Q: What does DFT-r2SCAN give for orthorhombic GaIn4Mg in #47?
A: The free-carrier plasma frequency is 7.95 eV, the rms electron group velocity at EF is 12.4 ×10⁵ m/s, the ρλ is 10.1 ×10⁻¹⁶ Ω m², the lowest plasma frequency ωp is 6.99 eV, the maximum Drude plasma frequency is 9.12 eV and the best-axis ρλ is 8.14 ×10⁻¹⁶ Ω m².

Task: estimate the DFT-r2SCAN result for hexagonal CSn3Zr5 in #193.
Answer: formation energy -0.77 eV atom⁻¹

Q: What does r2SCAN+rVV10 give for Cs2NaTbCl6 in Fm-3m?
A: The Tb–Cl nearest-neighbor distance is 2.63 angstrom, the Na–Cl nearest-neighbor distance is 2.70 angstrom and the Cs–Cl nearest-neighbor distance is 3.77 angstrom.

Q: What does DFT-r2SCAN give for tetragonal GaMn4V5 in #123?
A: The magnetic moment is 0.00 μ_B/atom.

Q: What does DFT-r2SCAN give for tetragonal Ge2NiSc2 in #127?
A: The reflectivity at 450 nm is 47 %, the reflectivity at 550 nm is 48 %, the reflectivity at 633 nm is 49 % and the reflectivity at 650 nm is 49 %.

Task: estimate the r2SCAN + spin-orbit coupling result for Mg3ZnO4 in Pm-3m.
Answer: spin splitting of the valence band 0.00 meV, linear-in-k valence-band spin-splitting parameter 0.00 eV Å, SOC-induced conduction-band spin splitting 0.00 meV and spin-splitting coefficient αCB 0.00 eV Å

Q: What does DFT-r2SCAN give for tetragonal Ga5HfSc4 in #123?
A: The bulk resistivity times mean free path along the axis where the product is largest is 25.6 ×10⁻¹⁶ Ω m².

Task: estimate the DFT-r2SCAN result for monoclinic Ca3N6Sc2Ta in #12.
Answer: 46 component of the elastic stiffness tensor in Voigt notation 8.8 GPa

Q: What does r2SCAN+U give for K3CoF6 in C2/m?
A: The average partial charge on potassium by Bader partitioning is 0.90 e, the average partial charge on cobalt by Bader partitioning is 1.99 e and the average partial charge on fluorine by Bader partitioning is -0.78 e.

Task: estimate the DFT-r2SCAN result for Mg2Zn2Ga in Immm.
Answer: hyperbolic bandwidth 0.00 eV and absorptive part ε2 of the interband dielectric function averaged from 800 to 2500 nm 38

Q: What does r2SCAN+U+rVV10 give for monoclinic Cl2F2NiTl2 in #12?
A: The electric field gradient Vzz at Tl is -8.88 ×10²¹ V/m², the EFG asymmetry parameter η at the Tl site is 0.10, the electric field gradient Vzz at Ni is -5.56 ×10²¹ V/m², the EFG asymmetry parameter η at the Ni site is 0.06, the Ni quadrupolar coupling magnitude is 21.8 MHz and the frequency of the uppermost Ni NQR line is 10.9 MHz.

Task: estimate the DFT-r2SCAN result for orthorhombic InLaMg2Sn in #63.
Answer: cell volume per atom 26.3 Å³ per atom

Task: estimate the r2SCAN+rVV10 result for monoclinic AsGa3Se3 in #8.
Answer: Ga–Se nearest-neighbor distance 2.33 angstrom and Ga–As nearest-neighbor distance 2.43 angstrom

Q: What does DFT-r2SCAN give for monoclinic BiTaO4 (bismuth tantalate) in #8?
A: The B0 is 100 GPa.

Q: What does r2SCAN+rVV10 give for monoclinic C12H24Br2CaN6O7 in #5?
A: The energy above the convex hull is 126 meV/atom, the cohesive energy of the solid is 4.48 eV atom⁻¹ and the crystallographic density Dx is 1.82 g/cm3.

Task: estimate the r2SCAN+U+rVV10 result for rhombohedral I6KRb2V in #148.
Answer: Nv at 300 K 6.5e+19 cm⁻³, splitting between the top valence band and the next same-spin band 0.02 eV and energy distance to the opposite-spin VBM 0.04 eV

Q: What does DFT-r2SCAN give for triclinic Bi6Cr5Se16 in #2?
A: The magnetic moment is 0.56 μ_B/atom.

Q: What does DFT-HSE06 give for triclinic CeCl6CuRb in #2?
A: The theoretical band gap is 1.32 eV.

Task: estimate the r2SCAN shifted to the HSE06 gap result for CuAl(SO4)2 in C2/m.
Answer: b-axis refractive index at 589 nm 1.61, refractive index at 589 nm in a direction 7° from the a axis 1.61 and refractive index at 589 nm approximately along c* 1.63

Q: What does r2SCAN+U give for orthorhombic Cl3FeK in #62?
A: The average spin moment per Fe atom including induced moments is 4 μ_B.

Task: estimate the DFT-r2SCAN result for tetragonal AlCaYZn in #99.
Answer: position of the reflectivity dip 690 nm and dip reflectivity R_dip 50 %

Task: estimate the DFT-r2SCAN result for orthorhombic AlScZn in #71.
Answer: n(Sc 3d) per atom summed over filled states 2.1, centre of gravity of the occupied Sc 3d states with respect to the Fermi energy -1.62 eV, n(Zn 3d) per atom summed over filled states 9.9, centre of gravity of the occupied Zn 3d states with respect to the Fermi energy -7.43 eV, n(Al 3p) per atom summed over filled states 2.9 and centre of gravity of the occupied Al 3p states with respect to the Fermi energy -2.69 eV

Q: What does r2SCAN+U+rVV10 give for trigonal BiI6MnRb in #149?
A: The valence-band hole effective mass within the ab plane is 8.1 m_e and the c-axis hole mass mh,c is 23 m_e.

Task: estimate the DFT-r2SCAN result for Y2MgRu in Pnma.
Answer: theoretical band gap 0.00 eV